Calculations on MgSnO3 (magnesium metastannate) (#63) with HSE06+BSE yield a RI at 589 nm (incl. excitons) of 2.032.
With HSE06+BSE, we obtain for GeMg2O6Si (#12) (superlattice with a 1 + 1 repeat) a RI at 589 nm (incl. excitons) of 1.938.
With HSE06+BSE, we obtain for CaF4Sr (#129) (superlattice with a 4 + 4 repeat) a RI at 589 nm (incl. excitons) of 1.551.
With HSE06+BSE, we obtain for InKS2 (#5) a RI at 589 nm (incl. excitons) of 2.185.
With HSE06+BSE, we obtain for Ac2ClFH2I2 (#160) (superlattice with a 1 + 1 repeat) a RI at 589 nm (incl. excitons) of 2.249.
With G0W0+BSE, we obtain for 2H-silicon carbide a RI at 589 nm (incl. excitons) of 2.745. Measurements on SiC (P63mc) find a refractive index of 2.6686 (2H, at 500 nm).
With HSE06+BSE, we obtain for Al2MgSe4 (#82) a RI at 589 nm (incl. excitons) of 2.560.